When a-Si0.93Al0.07OxNy (N/(N+O) = 0.62) is calculated with r2SCAN with HSE06's shift (remark: a learned potential made the glass), the calculated Tauc bandgap E_g is 5.136 eV and the refractive index at 633 nm is 1.862.
We ran r2SCAN with HSE06's shift on amorphous Si51B29Ba20 oxynitride with 21% N (remark: a learned potential made the glass) and found that its calculated Tauc bandgap E_g is 5.159 eV and its refractive index at 633 nm is 1.650.